When the (100) facet of BaScO2I [Cmcm] (t_film = 12.1 Å) is calculated with DFT (PBEsol), the surface formation energy is 0.98 J m⁻².

When the (110) facet of CoNiAl2 intermetallic [Pmm2] (t_film = 8.7 Å) is calculated with PET-OMat-S (machine-learned potential), the surface formation energy is 1.30 J m⁻².

We ran rev-vdW-DF2 on the (11-20) surface of ScAuGe [P63mc] (6.5 Å film) (remark: doubtful: it includes the strain energy of another functional's geometry) and found that its surface formation energy is 1.48 J m⁻².

When the (0001) facet of hexagonal Y2O3 [P-3m1] (t_film = 5.8 Å) is calculated with DFT (LDA) (remark: doubtful: it includes the strain energy of another functional's geometry), the surface formation energy is 1.12 J m⁻². Experiment gives Y2O3 (cubic, Ia-3) a mean surface energy of 1.66 J/m² (surface enthalpy).

When the (001) facet of orthorhombic FeB4 (t_film = 7.5 Å) is calculated with DFT (LDA) (remark: doubtful: it includes the strain energy of another functional's geometry), the surface formation energy is 2.80 J m⁻².

When the (100) facet of gallium aluminum arsenide GaAl2As3 [Imm2] (t_film = 8.1 Å) is calculated with DFT (LDA) (remark: doubtful: it includes the strain energy of another functional's geometry), the surface formation energy is 0.89 J m⁻².

When the (001) surface of CaBi2 [Cmcm] (6.8 Å film) is calculated with DFT (PBEsol), the surface formation energy is 0.71 J m⁻².

We ran PET-MAD-S 1.6 (machine-learned potential) on the (100) surface of AgCuPdSn [Pmn21] (4.5 Å film) and found that its surface formation energy is 0.93 J m⁻².

We ran MACE-MPA-0 (machine-learned potential) on the (110) facet of palladium nickel silicide PdNiSi2 [Pmm2] (t_film = 9.1 Å) and found that its surface formation energy is 0.89 J m⁻².

When the (11-20) facet of PbSb2O6-type CaSb2O6 (t_film = 10.5 Å) is calculated with DFT (PBEsol), the surface formation energy is 1.40 J m⁻².

We ran BLYP on the (001) facet of AlW2 intermetallic [Fmmm] (t_film = 6.5 Å) (remark: doubtful: it includes the strain energy of another functional's geometry) and found that its surface formation energy is 2.83 J m⁻².

We ran DFT (PBEsol) on the (11-20) facet of WC-type NbN (t_film = 7.3 Å) and found that its surface formation energy is 3.21 J m⁻².